Simulation summary

Crystal  Space group  Theory  Debye temperature from elastic constants [K]
Sc4SbAs3O12  R3m, No. 160  MACE-MPA-0+D3(BJ) (machine-learned potential)  403.7
SnInYBr6  P312, No. 149  GGA-PBEsol  106.1
CaGaBSnO6  R3  GGA-PBEsol  460.9
In4ScN5  I4/m, No. 87  GGA-PBEsol  524.8
Li2FrAs  Pmmn, No. 59  BLYP  147.0
CdSn3Te4  Pm-3m  GGA-PBEsol  212.7
AlGa3P3As  Pm, No. 6  PET-OMAD-S (machine-learned potential)  383.8
Ag2CaSr  P4/mmm, No. 123  GGA-PBEsol  204.1
CsFr3H4O4  P1, No. 1  HSE  109.8
HfTlS2F  P2_1/m, No. 11  GGA-PBEsol  166.8
Mg2SbPO6  Cmcm, No. 63  MACE-MPA-0 (machine-learned potential)  423.0
La3AlTl3Sn2  Cm  SevenNet-0 (machine-learned potential)  122.7